formula	system	theory	electronic density of states near the Fermi level (within about 0.2 eV) [states/eV per atom]
Y3Rh2Au3	film with its surfaces parallel to the (10-10) planes, thickness ≈ 12 Å, indices referred to the ordered cell	HISS	0.346